Computed values

4H-SiC in P63mc, C on Si's site next to vanadium (V, which isn't a vacancy) on Si's site, 4H polytype, charge 0, spin 1/2, on the quasi-cubic site of Si and the quasi-cubic site of Si, about C1 symmetry, nucleus: Si with 4 C at 1.87 to 1.89 Å, 3.15 Å from the atom with the most spin by r²SCAN on HSE06 geometries (remark: the isotropic part lacks core polarization) => isotropic ²⁹Si hyperfine coupling a -30.4 MHz, axial ²⁹Si hyperfine coupling b (A∥ = a + 2b) -2.09 MHz
diamond cubic Si in Fd-3m, Bi on Si's site next to Se on Si's site, charge 0, spin 1/2, about C3v symmetry, nucleus: Si with 4 Si at 2.34 to 2.36 Å, 5.79 Å from the atom with the most spin, mean of 3 alike by DD-PBE0 on HSE06 geometries (remark: probably depends on the cell's size; the isotropic part lacks core polarization) => isotropic ²⁹Si hyperfine coupling a -19.2 MHz, axial ²⁹Si hyperfine coupling b (A∥ = a + 2b) -0.48 MHz
alpha-quartz SiO2 in P3221, Mg on Si's site next to interstitial K, charge 0, spin 1/2, about C1 symmetry, nucleus: Si with 4 O at 1.59 to 1.66 Å, 3.65 Å from the atom with the most spin by r²SCAN on HSE06 geometries (remark: HSE06, which gave the structure, may spread the hole too far; the isotropic part lacks core polarization) => isotropic ²⁹Si hyperfine coupling a 7.41 MHz, axial ²⁹Si hyperfine coupling b (A∥ = a + 2b) -1.93 MHz
β-Si3N4, Nb_Si, charge 0, spin 1/2, about Cs symmetry, nucleus: Si with 4 N at 1.70 to 1.73 Å, 3.2 Å from the atom with the most spin by DD-PBE0 on HSE06 geometries (remark: the isotropic part lacks core polarization) => isotropic ²⁹Si hyperfine coupling a -29.2 MHz, axial ²⁹Si hyperfine coupling b (A∥ = a + 2b) -2.06 MHz
GaAs, (Si_Ga–V_Ga) defect complex, charge -1, spin 1/2, about C1 symmetry, nucleus: Si with 4 As at 2.35 to 2.41 Å, part of the defect, 4.67 Å from the atom with the most spin by r²SCAN on HSE06 geometries (remark: the isotropic part lacks core polarization) => isotropic ²⁹Si hyperfine coupling a 2.32 MHz, axial ²⁹Si hyperfine coupling b (A∥ = a + 2b) 0.13 MHz
Si2N2O in Cmc2_1, Sc_Si, charge +1, spin 1, about C1 symmetry, nucleus: Si with 1 O at 1.59 Å and 3 N at 1.70 to 1.73 Å, 4.38 Å from the atom with the most spin by DD-PBE0 on HSE06 geometries (remark: the isotropic part lacks core polarization) => isotropic ²⁹Si hyperfine coupling a 13.7 MHz, axial ²⁹Si hyperfine coupling b (A∥ = a + 2b) -0.19 MHz
C in Fd-3m, S on C's site next to Si on C's site, charge -1, spin 1/2, about Cs symmetry, nucleus: Si with 3 C at 1.72 to 1.73 Å and 1 S at 1.93 Å, part of the defect, 2.73 Å from the atom with the most spin by DD-PBE0 on HSE06 geometries (remark: the isotropic part lacks core polarization) => isotropic ²⁹Si hyperfine coupling a -33.1 MHz, axial ²⁹Si hyperfine coupling b (A∥ = a + 2b) -1.14 MHz
zircon-type ZrSiO4, (La_Zr–V_O) defect complex, charge 0, spin 1/2, about Cs symmetry, nucleus: Si with 3 O at 1.61 to 1.62 Å, with the most spin by PBEsol on HSE06 geometries (remark: this charge is never the stable one; the isotropic part lacks core polarization) => isotropic ²⁹Si hyperfine coupling a -492 MHz, axial ²⁹Si hyperfine coupling b (A∥ = a + 2b) -38.7 MHz